Calculated properties

With optB88-vdW//rev-vdW-DF2, we obtain for CCHCHCHCC* on Ir(211) (remark: the same calculation in rev-vdW-DF2 missed its lab check) a formation energy with CH4(g) and H2(g) as reference states of 6.03 eV.
With transition-state theory on ωB97M-V//r²SCAN+rVV10, we obtain for the reaction Si-H* + SiMe3(NMe2) → Si-SiMe3* + HNMe2 (SiMe3(NMe2) = (dimethylamino)trimethylsilane) on alpha-cristobalite SiO2(101) with 4.9 surface Si-H sites/nm² (1.63 nm² cell, gas at 10 Pa) (remark: r2SCAN+rVV10 missed its lab check on sticking probabilities; with estimated vibrations) a log10 of the surface reaction rate constant relative to the adsorbed state, k in s⁻¹, T = 250 °C of -8.9.
Calculations on the reaction (Cp)* → CHCHCHCHCH* on Ni/Si-terminated NiSi(010) (axes b < a < c) with optB88-vdW//rev-vdW-DF2 (remark: not checked against measurements; the surface itself rearranges) yield a reaction energy at infinite separation of the adsorbed species of 0.30 eV.
With transition-state theory on PBE0-D3(BJ), we obtain for the gas-phase reaction GeH3(vinyl) → GeH2 + C2H4 (remark: not checked against measurements) a log10[k∞(200 °C)/s⁻¹] of -11.4, a log10[k∞(300 °C)/s⁻¹] of -7.0 and a log10[k∞(400 °C)/s⁻¹] of -3.9.
Calculations on gaseous Ta(NMe2)4 (name: tetrakis(dimethylamido)tantalum) with binary-encounter-Bethe (BEB) theory on Hartree-Fock orbitals with an ωB97M-V threshold (remark: not checked against measurements; Hartree-Fock's electronic state may differ from DFT's) yield a k_ion (Maxwellian electrons, kBT = 2 eV) of 2.3e-15 m³/s, a k_ion (Maxwellian electrons, kBT = 3 eV) of 1.1e-14 m³/s, a k_ion (Maxwellian electrons, kBT = 5 eV) of 5.4e-14 m³/s and a k_ion (Maxwellian electrons, kBT = 10 eV) of 2.6e-13 m³/s.
With TASK on r²SCAN+rVV10 geometries, we obtain for a short-circuited SrIrO3/PbTiO3/SrIrO3 (001) capacitor with a tetragonal P4mm film and SrO-terminated electrodes (17 cation planes thick, ending in TiO2, cubic perovskite SrIrO3 strained to fit the film, abrupt single-domain model) (remark: the same calculation in HSE06 missed its lab check; carriers spilled into the film in r2SCAN+rVV10, so barriers and fields reflect a pinned band edge, not the interface) an electron barrier Φe at the interface with negative bound polarization charge of 1.71 eV, an electron barrier height for polarization directed toward the interface of 0.05 eV, a φBp at the interface where P points from the electrode into the film of 0.74 eV and a hole SBH at the interface on the head side of the polarization vector of 2.41 eV.
Calculations on adsorbed S atom on amorphous Al2O3 (7.2 OH/nm²) (coverage 0.90 per nm², reacted: SOH (with OH from the surface, on Al)) with r²SCAN+rVV10 (remark: not checked against measurements; one small patch, and a learned potential made the glass; the surface is metastable, as it has a lower form; other products may be lower) yield an adsorption energy with surface reaction, referenced to the gas-phase molecule (exothermic negative) of -1.59 eV.
With r²SCAN+rVV10, we obtain for the reaction AsH2* + H* → AsH* + H2(g) (elimination from an adsorbed fragment; the group's H leaves with the other site's H) at two neighbouring rebonded atoms at a step's foot (Si-AsH2 and Si-H) on stepped Si(001)-(2×1) with rebonded SB steps, H-terminated except at the reaction site (4.73 nm² cell) a d(H–H) at the TS (bond formed) of 0.77 Å, a d(As–H) at the TS (bond cleaved) of 2.54 Å, a d(Si–H) at the TS (bond cleaved) of 2.50 Å and a lower-bound estimate of the transition structure's imaginary frequency of 243 cm-1.
With PBEsol, we obtain for the A step (close-packed, with a square microfacet) on the (111) surface of Pt (space group Fm-3m) (unreconstructed, one layer high, from the vicinal (557) surface with terraces 13.6 Å wide) a reduction in step energy per period due to relaxation of 232 meV, a number of extra broken bonds per step period relative to the terraces (3.32 Å cutoff) of 2, a step-edge repeat length of 2.77 Å and a ledge height of 2.26 Å.
Calculations on an In atom (bonded to 6 O; 2.71 Å from the defect) at interstitial H (charge -1; as a hydroxyl; nearest metals In at 2.6 Å, In at 2.7 Å, In at 2.7 Å, In at 2.8 Å and In at 2.9 Å) in amorphous In2O3 with r2SCAN (remark: not checked against measurements; a learned potential made the glass; it may ionize in a larger cell; metals trap two of the electrons, and in HSE06 such forms are almost never as stable as charge +1; without the cell's charged background, about 0.2 eV higher per unit of positive charge; with the core hole its sign may differ) yield an initial-state ΔBE(In 1s) vs. the In mean in the defect-free film of -0.49 eV and an initial-state In 1s core-level binding energy shift relative to the same atom in the defect-free structure of -0.24 eV.
Calculations on the O-transfer step from adsorbed CO2 to the Mo(110) surface, CO2* → CO* + O* with r²SCAN+rVV10//rev-vdW-DF2 (remark: not checked against measurements) yield a reaction energy at infinite separation of the adsorbed species of -1.56 eV.
With ωB97X-D3(BJ), we obtain for gaseous PS⁻ (triplet, anion of: phosphorus monosulfide) a zero-point vibrational energy of 0.040 eV and a harm. freq. of 651 cm-1.
With rev-vdW-DF2, we obtain for the reaction H2* → 2 H* on Si-terminated tetragonal MoSi2(112) precovered with 3.2 CH per nm² (1.24 nm² cell) (remark: not checked against measurements) a reaction energy at infinite separation of the adsorbed species of -1.29 eV.
Calculations on the gas-phase dissociative electron attachment e⁻ + Te(OMe)2 → Te(OMe)⁻ + OCH3 with r²SCAN-D4//ωB97X-D3(BJ) (remark: not checked against measurements) yield a thermodynamic threshold (T = 0 K) of 0.36 eV.
Calculations on a C atom (in C12H27HfO3; bonded to 3 H and C; one of 9 alike) of the adsorbed product of the step O-H* + Hf(OtBu)4 → O-Hf(OtBu)3* + tBuOH on hydroxylated m-HfO2(-111) slab with 2.3 singly coordinated and 2.3 bridge-bonded OH groups per nm² of surface (coverage 0.76 per nm²) with PBEsol ΔSCF on r²SCAN+rVV10 geometries (remark: its lab check passed, but had no case like this; the product may have lower forms) yield an EB(C 1s) (adsorbate-free surface E_vac = 0, calibrated to one experimental line) of 290.20 eV.
With LDA, we obtain for polar orthorhombic (Pca21) Hf0.5Zr0.5O2 with Y on 6.25% of the cation sites and compensating vacancies on 1.56% of the O sites (stress-free, one quasi-random Hf15Zr15Y2O63 cell, single domain, axis 1 the long one and 3 along the polarization as counted from fluorite) (remark: not checked against measurements) a piezoelectric charge constant d33 of -3.1 pm/V, a piezoelectric charge constant d31 of -0.1 pm/V, a piezoelectric charge constant d32 of -2.7 pm/V, a piezoelectric charge constant d15 of -1.2 pm/V, a piezoelectric charge constant d24 of 8.5 pm/V and an effective thin-film piezoelectric constant d33,f, clamped in plane, along c of -4.03 pm/V.
With CCSD(T)//ωB97X-D3(BJ), we obtain for gas-phase dissociative attachment (e + AlCl(OH)2 → OH + AlCl(OH)⁻) (remark: not checked against measurements) a thermodynamic threshold (T = 0 K) of 3.55 eV.
Calculations on the reaction Ru(C6H6)(tmm)* → Ru(tmm)* + C6H6* on Ru(0001) (tmm: trimethylenemethane) with harmonic transition-state theory on rev-vdW-DF2 (remark: this method missed its lab check on barriers; the path may rise further; only an estimate, as no saddle converged) yield a log10(k1/s⁻¹), forward step, T = 200 °C of -0.3, a log10(k1/s⁻¹), forward step, T = 300 °C of 1.8, a log10(k1/s⁻¹), forward step, T = 400 °C of 3.3, a log10 of the reverse rate coefficient in s⁻¹ per surface site at 300 °C, for unit coverages of the reacting species of -23.4 and a log10 of the reactive uptake coefficient per gas-surface collision at T = 300 °C of -0.1.
Calculations on SiI2(ads) → SiI(ads) + I(ads) on Si-terminated NbSi2(10-12) with r²SCAN+rVV10//rev-vdW-DF2 (remark: not checked against measurements; the surface itself rearranges; a pose with a barely broken bond is lower) yield a reaction energy at infinite separation of the adsorbed species of -0.89 eV.
With ωB97M-V/SMD//B3LYP-D4, we obtain for the wet-chemical oxidation of the Si-H bond in a Si(GeH3)2(SiH3)-H cluster representing SiGe by aqueous HO2⁻ (3 further explicit waters, etchant at 1 mol/L, multistep oxidation) (remark: this method missed its lab check; probably too high, as this functional overestimates saddles with a long O-O bond) a Gibbs energy at 25 °C of the 2nd TS (forming bond H–O, breaking bonds Si–H and O–O) minus that of the separated reactants of 96.0 kJ mol⁻¹.
Calculations on a single Mo adatom on the Cu_0.75Ni_0.25 top layer of Cu(111) with r²SCAN+rVV10 (remark: this method missed its lab check on metal adatoms; the added element's arrangement is assumed) yield an energy change on adsorbing an isolated atom on the surface (negative if bound) of -2.894 eV.
With r²SCAN+rVV10, we obtain for w-Al0.75Sc0.25N:B with B at 8.33% of cation sites ((0001) film at +1% biaxial strain, one quasi-random Al32Sc12B4N48 cell) (remark: not checked against measurements) a basal-plane static dielectric constant at fixed strain of 9.79 and an ε33^S (static) of 12.71.
With HSE06 (relaxed in HSE06), we obtain for N_O in amorphous In-Ga-Zn-O (In:Ga:Zn = 1:3:2) (at an O site originally bonded to Ga at 1.82 Å, Zn at 1.99 Å, Zn at 2.00 Å, Zn at 2.02 Å) (remark: a learned potential made the glass; not checked against measurements, and a related check on crystals missed; one site in one model) an effective electron correlation energy (U) of -0.31 eV.
With CCSD(T)//ωB97X-D3(BJ), we obtain for the gas-phase dissociative ionization e⁻ + SiPh(OMe) → Si(OMe) + Ph⁺ + 2 e⁻ (remark: not checked against measurements) a thermodynamic threshold (T = 0 K) of 11.96 eV.